DFT results

Within r2SCAN+rVV10, tetragonal Mg3CaGe4As8 (space group P-4, No. 81) is found to have a bulk elastic modulus of 56 GPa.
Mg2ZnN2 (space group I4/mmm) (gap: HSE06, wavelength: 193, period: 100, width: 30, height: 150) was studied in r2SCAN with the gap of HSE06, with independent particles, where its film n at 193 nm equals 2.30 and its thin-film extinction coefficient (k) at λ = 193 nm equals 1.03.
Within HSE06, orthorhombic Ti7GeO16 (space group Pmmm, No. 47) is found to have a calculated energy gap of 3.25 eV.
rhombohedral Hg3SbO2F6 (space group R-3m, No. 166) was studied in r2SCAN+rVV10, where its magnetic moment per atom equals 0.00 μB per atom.
Within r2SCAN, monoclinic rubidium vanadium tungsten oxide (RbVWO6) (space group Cc, No. 9) is found to have a formation energy per atom of -2.46 eV atom⁻¹.
monoclinic rubidium zirconium telluride (Rb2ZrTe3) (space group P2_1/c, No. 14) (temperature: 300) was studied in Boltzmann equation in r2SCAN, where its ⟨Γ/ω⟩ (phonon BTE, r2SCAN, 300 K) equals 8.38 %.
Within r2SCAN, rhombohedral Sr6HoScB6O18 (space group R-3, No. 148) (remark: 4f moments left out) is found to have a magnetic moment per atom of 0.00 μB per atom.
Within r2SCAN, the (10-1) surface of monoclinic beryllium cadmium zinc phosphide (BeCdZn2P4) (space group Pc, No. 7) is found to have a surface energy per unit area of 0.56 J/m2.